DFT results

At the r²SCAN level, InAs (F-43m) with C on 3.7% of the As sites (6.6×10²⁰ cm⁻³) (periodic array of neutral dopants, at the undoped r2SCAN+rVV10 lattice, no spin-orbit coupling) (remark: not checked against measurements) shows an rms hole–defect scattering matrix element of the dopant multiplied by supercell volume Ω, for q = 0.60 Å⁻¹ at 0.28 eV from the valence band maximum of 4 eV Å³.

At the HSE06 on r²SCAN geometries level, Mg-doped InAs (F-43m, 6.6×10²⁰ cm⁻³, 3.7% of In sites substituted) (periodically repeated neutral impurity, at the pure host's r2SCAN+rVV10 lattice constants, SOC not included) (remark: not checked against measurements) shows an rms hole–defect scattering matrix element of the dopant multiplied by supercell volume Ω, for q = 0.60 Å⁻¹ at 0.28 eV from the valence band maximum of 6 eV Å³.

According to TASK on r²SCAN geometries, 3C-SiC (F-43m) with B on 0.926% of the Si sites (4.5×10²⁰ cm⁻³) (periodic array of neutral dopants, at the undoped r2SCAN lattice, no spin-orbit coupling) (remark: not checked against measurements) has an rms hole–defect scattering matrix element of the dopant multiplied by supercell volume Ω, for q = 0.48 Å⁻¹ at 0.05 eV from the valence band maximum of 58 eV Å³.

According to r²SCAN, InAs (F-43m) with Ge on 1.56% of the As sites (2.8×10²⁰ cm⁻³) (periodic array of neutral dopants, at the undoped r2SCAN+rVV10 lattice, no spin-orbit coupling) (remark: not checked against measurements) has an rms hole–defect scattering matrix element of the dopant multiplied by supercell volume Ω, for q = 0.45 Å⁻¹ at 0.17 eV from the valence band maximum of 79 eV Å³.

At the LAK on r²SCAN geometries level, 4H-SiC (P63mc) with B on 1.56% of the Si sites (7.6×10²⁰ cm⁻³) (periodic array of neutral dopants, site beside 4 C (hexagonal), at the undoped r2SCAN lattice, site symmetry 3m, no spin-orbit coupling) (remark: not checked against measurements; another form is close in energy, and other methods may prefer it) shows an rms hole–defect scattering matrix element of the dopant multiplied by supercell volume Ω, for q = 0.59 Å⁻¹ at 0.14 eV from the valence band maximum of 81 eV Å³.

At the HSE06 on r²SCAN geometries level, crystalline silicon (Fd-3m) doped to 1.5×10²¹ cm⁻³ with substitutional gallium (3.12 atomic percent) (periodic dopants in charge state q = 0, undoped lattice parameters from r2SCAN, w/o SOC) (remark: not checked against measurements) shows an rms hole–defect scattering matrix element of the dopant multiplied by supercell volume Ω, for q = 0.82 Å⁻¹ at 0.32 eV from the valence band maximum of 100 eV Å³.

At the TASK on r²SCAN geometries level, 7.6×10²⁰ cm⁻³ Al-doped SiC (polytype 3C, F-43m, Si-site dopant fraction 1.56%) (periodic dopants in charge state q = 0, undoped lattice parameters from r2SCAN, w/o SOC) (remark: not checked against measurements) shows an rms hole–defect scattering matrix element of the dopant multiplied by supercell volume Ω, for q = 0.62 Å⁻¹ at 0.14 eV from the valence band maximum of 20 eV Å³.